First-principles data

crystal & theory & lattice parameter a [Å] & c-axis lattice parameter [Å] & crystal density [g/cm³] & mean nearest-neighbour distance [Å] & experiment \\
\hline
beta-germanium nitride & DFT (PBE) & 8.157 & 3.124 & 5.054 & 1.860 & a = 8.032, c = 3.078 Å (β); Ge3N4 (phase not stated): density = 5.25 g/cm³ (300 K) \\